Computed values

crystal; space group; case; theory; remark; result
gaseous SiBr2; -; name: dibromosilylene; ωB97X-D3(BJ); -; "harm. freq. (mode 1/3, ascending) 129 cm⁻¹; harm. freq. (mode 2/3, ascending) 424 cm⁻¹; harm. freq. (mode 3/3, ascending) 426 cm⁻¹"
OH-covered monoclinic HfO₂(1̄11) (2.3 terminal OH nm⁻², 2.3 bridging OH nm⁻²); -; "band of the bend of OH bonded to two Hf (the lower in wavenumber of 2 such; 2 modes per cell) at the reacting site before the step O-H* + MoO2Cl2 → O-MoO2Cl* + HCl, 1.3 nm² cell"; rev-vdW-DF2; such values missed their lab check in r2SCAN+rVV10; intensity-weighted band centre (harmonic) 939 cm⁻¹
gaseous ZnH(SH); -; name: hydrido(sulfanyl)zinc; ωB97X-D3(BJ); -; "harm. freq. (mode 1/6, ascending) 409 cm⁻¹; harm. freq. (mode 2/6, ascending) 426 cm⁻¹; harm. freq. (mode 3/6, ascending) 454 cm⁻¹; harm. freq. (mode 4/6, ascending) 648 cm⁻¹; harm. freq. (mode 5/6, ascending) 1969 cm⁻¹; harm. freq. (mode 6/6, ascending) 2742 cm⁻¹"
otherwise H-terminated Si(110); -; band of the antisymmetric Si-Cl stretch of Cl bonded to Si (2 modes per cell) at the reacting site after the step SiHCl3(g) → SiCl3* + H* (at two bonded surface atoms (bare Si and bare Si)), 1.3 nm² cell; r²SCAN+rVV10; the product may have lower forms; "intensity-weighted band centre (harmonic) 559 cm⁻¹; harmonic wavenumber with deuterium substituted for hydrogen 559 cm⁻¹"
beta-trisilicon tetranitride; P6₃/m, #176; B dopant on a Si site (B(Si)), charge -1, Cs symmetry, local vibrational mode: the 2nd highest of 3, mostly of atoms other than the defect's B, in a phonon gap; r2SCAN meta-GGA; its lab check passed, but had no case like this; harm. freq. 786 cm⁻¹
diamond (carbon); -; N interstitial (Nᵢ), charge +1, C2 but nearly C2v symmetry, local vibrational mode: the highest of 3, mainly a stretch of C-N; PBEsol at r²SCAN's lattice; -; harm. freq. 1849 cm⁻¹
alpha-quartz SiO2; P3221; C on Si's site next to interstitial H, charge -1, C1 symmetry, local vibrational mode: the 2nd highest of 6, a bend or wag of H across its bond to C; PBEsol at r²SCAN's lattice; -; harm. freq. 1442 cm⁻¹
hexagonal boron nitride; -; H-B pair (Hᵢ–B(N)), at the measured lattice, charge -1, Cs symmetry, local vibrational mode: the only one, mainly a stretch of B-H; DFT (PBEsol); -; harm. freq. 2436 cm⁻¹